Simulation summary

subsurface interstitial Cl under the N-terminated ε-TaN(10-11) surface, Cl coverage of 1.2 atoms/nm², most favorable site 2.15 to 4.3 Å beneath the surface
functional: rev-vdW-DF2
remark: this method missed its lab check on pure metals; metastable, as a structure with a displaced host atom lies lower
Cl absorption energy relative to gas-phase HCl − ½ H2 (negative = exothermic): 7.17 eV
energy relative to adsorbed Cl: 9.65 eV

rutile TiO2 with 1 Er for Ti and 1 F for O in 16 formula units, lowest arrangement found, stress-free, space group Cm
functional: r2SCAN+rVV10
remark: not checked against measurements; the rutile cell can't hold a distortion that may lower it
mean titanium–ligand distance: 1.953 Å
shortest nearest-neighbour bond length at Ti sites: 1.806 Å
Ti-site ECoN: 5.9
largest titanium shift from the ideal position: 0.21 Å
mean erbium–ligand distance: 2.154 Å
shortest nearest-neighbour bond length at Er sites: 2.121 Å

extra Ta atom in fluorosilicate glass (SiOF) with 7% F, charge: +1, configurational average over supercells
functional: PBEsol on r2SCAN geometries
remark: not checked against measurements; the glass is a bond-switching model; a saddle is unconfirmed; a lower path may be missing
Em (10 Å, from lowest-energy site): 3.41 eV

gaseous NClBr, name: bromochloronitrogen
functional: G0W0@ωB97X-D3(BJ)//ωB97X-D3(BJ)
remark: not checked against measurements
negative of the energy of occupied level 1 relative to vacuum, counted from the highest, degenerate levels grouped: 10.2 eV
negative of the energy of occupied level 2 relative to vacuum, counted from the highest, degenerate levels grouped: 10.9 eV
negative of the energy of occupied level 3 relative to vacuum, counted from the highest, degenerate levels grouped: 11.2 eV
negative of the energy of occupied level 4 relative to vacuum, counted from the highest, degenerate levels grouped: 11.5 eV
negative of the energy of occupied level 5 relative to vacuum, counted from the highest, degenerate levels grouped: 11.6 eV
negative of the energy of occupied level 6 relative to vacuum, counted from the highest, degenerate levels grouped: 11.6 eV

amorphous Al2O3 with 7.2 OH groups/nm², surface Al atom (bonded to 4 O, and to N of the adsorbate; 1.7 Å below the adsorbate-free surface's top heavy atom) beside intact adsorbed Zr(NEtMe)4, 0.45 nm⁻² coverage
functional: r2SCAN+rVV10
remark: one small patch, and a learned potential made the glass; the surface is metastable, as it has a lower form; at best metastable, as a reacted form is lower; a bond of the surface opens
distance from Al to its nearest bonded O neighbour: 1.83 Å
maximum bond distance r_max(Al–O): 1.97 Å
surface–adsorbate Al–N bond length: 1.96 Å

surface reaction CCHCH2CCCHCHC_ads → CCH2CHC_ads + CCHCHC_ads on Rh(211) with an O precoverage of 5.6 × 10¹⁴ atoms/cm², A = 1.07 nm²
functional: harmonic transition-state theory on rev-vdW-DF2
remark: this method missed its lab check on clean surfaces' barriers; the surface itself rearranges; the layer rearranges into a higher form than its reference, and a lower one may exist; the barrier may be too high, as the path starts above the reactants' lowest state; the saddle has no imaginary mode on a rigid slab; the search may have missed a lower arrangement of the layer
log10 of the rate constant of the forward reaction in s⁻¹ at 200 °C: -3.0
log10 of the rate constant of the forward reaction in s⁻¹ at 300 °C: -0.2
log10 of the rate constant of the forward reaction in s⁻¹ at 400 °C: 1.8

Ge [No. 227], cleavage through a sheet of Si on Ge sites in the (100) plane, Si areal density 1.55 nm⁻², i.e. 1 per 4 in-plane primitive cells, uncharged cell, interlayer spacing 1.42 Å at the cut
functional: DFT (r2SCAN)
maximum atomic moment m_max in the large-separation limit of rigid cleavage: 0.09 μB

amorphous Ga-Zn oxide (Ga:Zn = 5:1), O atom (bonded to 2 Ga and 1 Zn; 2.87 Å from the defect) at an O vacancy with one H 2.1 Å away (charge -1; as H on metal; the missing O was bonded to 3 Ga; the metals nearest to the vacant site are Ga at 1.5 Å, Ga at 1.6 Å, Ga at 2.1 Å, Ga at 3.2 Å and Zn at 3.3 Å)
functional: DFT (r2SCAN)
remark: such values missed their lab check; a learned potential made the glass; metals trap two of the electrons
nuclear quadrupole coupling constant C_Q of ¹⁷O: 5.42 MHz
ηQ: 0.81

CH3OH* on Al/Cu-terminated η2-CuAl(001), Miller indices in the b < c < a setting
functional: detailed balance with unit sticking on RPBE//rev-vdW-DF2
remark: the same calculation in rev-vdW-DF2 missed its lab check on binding energies
log10 k_des(200 °C) in s⁻¹: 12.0
log10 k_des(300 °C) in s⁻¹: 12.6
log10 k_des(400 °C) in s⁻¹: 13.1

Hf0.5Zr0.5O2:Al,F (P21/c monoclinic) with 6.25% cation-site Al and 3.12% anion-site F, stress-free, Hf15Zr15Al2O62F2 SQS supercell, one configuration
functional: r2SCAN+rVV10
remark: not checked against measurements
mean optical dielectric constant: 4.57

monoclinic Ga2O3, C_O–Fe_Ga center, charge +3, spin 2, on the Ga site with 6 O at a mean 2.00 Å and the O site with 3 Ga at a mean 1.87 Å, about Cs symmetry, nucleus: Fe with 3 O at 1.97 to 2.15 Å and 1 C at 2.49 Å, part of the defect and with the most spin
functional: hybrid DFT (HSE06)
remark: transition-metal guests' couplings missed their lab check; the orbital term is left out, and may be large
⁵⁷Fe isotropic HFC constant: -9.12 MHz
⁵⁷Fe dipolar hyperfine parameter A_dip (A∥ = A_iso + 2A_dip): 6.09 MHz

monoclinic HfO2 [No. 14], W_Hf–V_Hf center, M_tot = 2 μ_B at q = +2, M_tot = 1 μ_B at q = +1
functional: DFT (r2SCAN)
remark: the same atoms are lower as another defect; the pair isn't bound at some charges; from an extrapolated curve; such barriers missed their lab check, and real ones can be far lower
classical activation energy for electron capture at charge +2, from the CC diagram: 1.97 eV
Marcus activation energy for electron capture by the defect in charge state +2: 1.89 eV

bare GaN(10-10), reaction SiH3(NiPr2) → SiH3* + NiPr2* (dissociative adsorption), simulation cell of area 0.99 nm²
functional: r2SCAN+rVV10
position of the slab's highest filled level on the vacuum scale prior to the reaction step: -5.87 eV
slab LUMO energy relative to vacuum before the reaction step: -3.95 eV

rock-salt MgO, B_Mg–N_O center, charge 0, atom: B with 1 N at 1.41 Å, 2 O at 1.47 Å and 3 Mg at 2.35 to 2.45 Å, part of the defect
functional: HSE06 ΔSCF on r2SCAN geometries
remark: such values missed their lab check, which had only other elements
B 1s core-level binding energy shift relative to substitutional B on the Mg site in charge state +1: -1.97 eV

Mo [No. 229], N-N pair (interstitial N), pair at 3.07 Å in a cell of 108 lattice sites, bridged by 2 host atoms, 6 Mo in the first shell of each N
functional: DFT (r2SCAN)
change in relaxation volume upon pair formation: -0.4 Å3
greatest distance moved by a host atom: 0.37 Å
N Bader charge: -1.51 e
minimum N-Mo distance: 1.95 Å

single Os adatom on the Pd(100) surface
functional: r2SCAN+rVV10
remark: this method missed its lab check on metal adatoms; the adatom is metastable, as it's lower once it enters or rearranges the surface; the slab's magnetism may be an artefact
E_ads (vs. isolated atom, negative = bound): -5.776 eV

HfSiO4 [No. 141], Si_Hf–Ti_Hf center, most stable geometry for each charge state
functional: hybrid DFT (HSE06)
remark: not checked against measurements
lowest principal value of the force dipole tensor at defect charge q = 0 (positive when it dilates the crystal): -29.9 eV
median of the three elastic dipole tensor eigenvalues for the defect with charge 0 (positive when the crystal tends to expand): -22.8 eV
largest principal value of the elastic dipole tensor in charge state 0 (positive for lattice expansion): -4.0 eV

clean (0001) surface of Co, reaction F* + H* → HF (ligand's removal by adsorbed hydrogen; following HF → F* + H*), surface supercell of 0.84 nm²
functional: rev-vdW-DF2//r2SCAN+rVV10
remark: not checked against measurements
reaction energy ΔEr to the isolated products: 0.92 eV
reaction energy with products still adsorbed: 0.77 eV
product desorption energy: 0.15 eV

α-quartz SiO2, As_Si–C_O center, M_tot = 1 μ_B at q = 0, M_tot = 0 μ_B at q = -1
functional: DD-r2SCAN + one-dimensional multiphonon theory with HSE06 coupling
remark: it has rearranged away from the named sites; depends on where the coupling is taken; such values missed their lab check badly, and real capture can be far faster
σn (direct multiphonon, 300 K, q = 0): 8.3e-23 cm²

MgZn7Se8 (magnesium zinc selenide) [No. 216], Ru_i, alloy with ordered site occupancies
functional: hybrid DFT (HSE06)
remark: a lower state may be missing; this method missed its lab check on levels
ZPL (e⁻ capture at q = +2): 1.53 eV
lattice relaxation energy for electron capture by the +2 charge state: 0.48 eV
average phonon energy for electron capture in charge state +2: 21 meV
lower limit on the Huang–Rhys factor for electron capture by a center of charge +2: 23.1
classical ΔEb for nonradiative electron capture at charge +2: 0.57 eV
luminescence peak if a centre of charge +2 captures an electron radiatively: 1.05 eV

regular silicon-silicon bond with extra chlorine close to the interface between SiO2 and Si(001) (model 3), located in Si, interface 1 at a distance of 1.6 Å
functional: TASK
remark: one site in one model; shallow levels aren't counted; the passivant doesn't stay bonded at the defect; the defect moves or rebonds away from this site; its depth differs with its charge
q(EF = E_VBM), Si: 0.00 e
equilibrium charge state at EF = EC in Si: -1 e

gaseous Al(CH2tBu)Cl2, name: dichloro(neopentyl)aluminium
functional: binary-encounter-Bethe (BEB) theory on G0W0 levels//ωB97X-D3(BJ)
remark: not checked against measurements
electron energy at which the ionization cross section peaks: 70 eV

4H-SiC(0001), with one H on each top Si atom, etch step (*C)3Si• + NF3(g) → (*C)3SiF + NF2(g) (the dangling bond taking F from NF3), 0.98 nm² cell
functional: HSE06-D3(BJ)//r2SCAN+rVV10
remark: on the hexagonally stacked one of this polytype's two terraces
calculated E_gap (thin slab, incl. surface states, before reaction): 2.21 eV
vacuum-referenced highest occupied eigenvalue of the slab prior to the step: -5.63 eV
lowest unoccupied level of the slab relative to the vacuum level before reaction: -3.42 eV
calculated thin-slab bandgap (transition state, surface states included): 1.93 eV
calculated band gap Eg of the thin slab after reaction (surface states included, any gas-phase product removed): 3.42 eV
vacuum-aligned highest occupied level of the product slab, free of gaseous products: -6.71 eV

vacancy-mediated diffusion of substitutional Ge paired with a vacancy on the Ru sublattice along the Σ3 (111)[1-10] symmetric tilt boundary of CsCl-type RuAl
functional: DFT (PBEsol)
remark: not checked against measurements; a path might leave an antisite behind
migration barrier along [1-10]: 2.26 eV
migration barrier along [11-2]: 2.26 eV
lowest-direction migration energy relative to bulk: -0.26 eV
migration barrier in the easiest direction minus the bulk's, plus the segregation energy: -1.83 eV

gas-phase reaction Pt(NH2)2F4 + NH3 → Pt(NH2)3F3 + HF
functional: transition-state theory with Eckart tunneling on ωB97M-V//ωB97X-D3(BJ)
remark: this method missed its lab check on rates; spin-contaminated; a species has a lower, rearranged form; part of the path wasn't followed, so the barrier may be higher
common logarithm of the high-pressure limiting rate coefficient in cm³ molecule⁻¹ s⁻¹ at 100 °C: -25.8
common logarithm of the high-pressure limiting rate coefficient in cm³ molecule⁻¹ s⁻¹ at 200 °C: -23.4
common logarithm of the high-pressure limiting rate coefficient in cm³ molecule⁻¹ s⁻¹ at 300 °C: -21.9
common logarithm of the high-pressure limiting rate coefficient in cm³ molecule⁻¹ s⁻¹ at 400 °C: -20.8

oxygen vacancy in amorphous mixed Ga–Zn oxide, metal ratio Ga:Zn = 1:5, 28 electron-trapping sites sampled, Fermi level at the CBM
functional: HSE06 (relaxed in HSE06)
remark: a learned potential made the glass; not checked against measurements
fraction of sites with stable charge state +2: 14 %

abstraction Nb(CH3)3Cl2(g) + CH3(g) → Nb(CH3)3Cl(g) + CH3Cl(g)
functional: ωB97X-D3(BJ)
internuclear separation of the reacting Nb–Cl bond in the first reactant: 2.32 Å
Mayer bond order of the reacting Nb-Cl bond in the first reactant: 1.15
Hirshfeld partial charge on the Nb atom of the first reactant: 0.79 e

gaseous CoCp(CO)(N2), name: carbonyl(cyclopentadienyl)(dinitrogen)cobalt
functional: ωB97M-V//ωB97X-D3(BJ)
remark: not checked against measurements; the double hybrid and the other functionals disagree; a ground state's spin is unsure; spin-contaminated
adiabatic EA (anion relaxes to weakly associated fragments): 0.82 eV

GaP (gallium phosphide) [No. 216], Si on P's site at the P core of the Lomer edge dislocation, Burgers vector 1/2⟨110⟩, line along ⟨110⟩, glide plane (001), core structure: 5/7 ring, one defect per 15.4 Å of line
functional: DFT (r2SCAN)
remark: this method missed its lab check in Si; includes the potential of a charged line, which depends on the cell; the crystal between the cell's cores is strongly sheared
dislocation binding energy of the defect with charge -1, positive if attractive: 0.98 eV

bare copper (111) substrate, band of the symmetric N-C stretch of CH3 bonded to N (one mode per cell) at the reacting site after the step SiMe3(NMe2) → SiMe3* + NMe2*, simulation cell of 0.9 nm²
functional: r2SCAN+rVV10
remark: the product may have lower forms
mean length of the bonds involved in the stretch: 1.465 Å
bond-projected interatomic force constant in Cartesian coordinates: 18.3 eV/Å²

a-In–Ga–Zn–O with cation ratio In:Ga:Zn = 3:2:1, Ga atom (bonded to 4 O; 3.41 Å from the defect) at an O vacancy (charge 0; the missing O was bonded to 1 In, 1 Ga and 1 Zn; nearest metals Zn at 1.5 Å, Ga at 1.7 Å, In at 2.5 Å, In at 3.1 Å and Ga at 3.4 Å)
functional: DFT (r2SCAN)
remark: not checked against measurements; a learned potential made the glass; with the core hole its sign may differ
Ga 1s XPS binding energy shift (initial-state approximation) referenced to the mean of all Ga sites in the defect-free film: 0.19 eV
Ga 1s BE shift (initial state only, same atom, defective minus pristine): -0.06 eV

lead atom replacing gallium in a free-standing GaS monolayer
functional: dielectric-dependent range-separated hybrid r2SCAN
stable charge state, max.: 1 e
smallest stable q (signed): -1 e